{"compound": "monoclinic C₂H₆N₄NaO₄P", "space_group": "C2/c", "method": "r2SCAN+rVV10", "NN N–H separation [Å]": 1.01, "NN C–O separation [Å]": 1.25, "NN P–O separation [Å]": 1.49, "NN Na–O separation [Å]": 2.29}
{"compound": "monoclinic V₂Ni₂O₇", "space_group": "C2/m", "method": "r2SCAN+U", "NN V–O separation [Å]": 1.70, "NN Ni–O separation [Å]": 2.05}